Computed values

Within PBE+D3, the In_As^{0} defect in In3GaAs4 [P-43m] (32-atom host supercell) (remark: doubtful: the moment doesn't fit the electron count, so bands are partly filled on this k-mesh) is found to have a M_tot per cell of 0.820 μB and a largest atomic spin magnetic moment of 0.234 μB.
PdNiGe2 [P21/m] was studied in DFT (PBE), where its a-axis length equals 5.606 Å, its b-axis length equals 3.550 Å, its c lattice constant equals 6.095 Å, its calculated density equals 8.497 g cm⁻³, its nearest-neighbor distance averaged over all atoms equals 2.418 Å and its conventional unit cell angle β equals 90.29 degrees.
A neutral Bi vacancy (site 2 of 6) in Bi3Te2Se [P3m1] (36-atom cell) was studied in PBE+D3(BJ), where its mean outward relaxation of the nearest neighbours around the defect equals -0.091 Å and its max. displacement of host atoms equals 0.262 Å.
PdPt5Ge3 [Amm2] was studied in PET-OMat-S (machine-learned potential), where its compression modulus equals 173 GPa.
Within PET-OMat-S (machine-learned potential), a neutral Sn vacancy in Zr3Sn [Fm-3m] (32-atom cell, Zr-rich) is found to have an energy of formation of 2.45 eV.
An atomically thin sheet of BiIn2SbTe6 [Cm] (2 layers thick) was studied in PBE+D3(BJ) (remark: doubtful), where its work function Φ equals 5.05 eV.
Within r2SCAN0, the Ti_Si^{0} defect (site 1 of 2) in HfTiSi2O8 [I-4m2] (36-atom host supercell) is found to have a calculated maximum bandgap in the neighbourhood of the Fermi energy of 5.258 eV and a calculated E_LUMO − E_HOMO of 5.258 eV.
A neutral Ge-on-Si antisite (4-fold site) in Ge3Si3N8 [R-3m] (28-atom cell, from the pure elements) was studied in PET-OMat-S+D3(BJ) (machine-learned potential), where its energy of formation equals 2.02 eV.
An atomically thin sheet of SnBiSbTe4 [R3m] (2 layers thick) was studied in HSE06 hybrid DFT, where its calculated lowest direct band-gap energy E_dir equals 0.686 eV.
Within DFT-LDA, a neutral Cu-on-Pd antisite in PdCu7 [Pmmm] (32-atom cell) is found to have a density of electronic states g(E) within roughly 0.4 eV on either side of the Fermi level of 0.290 states/eV per atom.
Within r2SCAN meta-GGA, TiHfCN [R3m] is found to have a density of electronic states g(E) within roughly 0.4 eV on either side of the Fermi level of 0.288 states/eV per atom.
Within DFT (PBE), a neutral N vacancy (site 6 of 8) in Si5GeN8 [Pm] (28-atom cell, from the pure elements) (remark: doubtful) is found to have an energy of formation of 5.14 eV.
Within DFT (PBEsol), Sc2InAl3N6 [P31m] is found to have a C13 of 118.2 GPa, a C33 of 273.7 GPa and a C44 of 58.29 GPa.
PbTiCl6 [R3] was studied in PBE+D3(BJ) (remark: doubtful), where its electron band mass equals 7.37 m₀.
Within DFT (PBEsol), the (100) face of YCu2Ge2 [I4/mmm] (4.0 Å slab) is found to have a density of electronic states g(E) within roughly 0.2 eV on either side of the Fermi level of 0.307 states/eV per atom.
Within DFT (PBE), the (010) face of CoNiCu [Imm2] (3.6 Å slab) is found to have a specific surface energy of 2.02 J m⁻².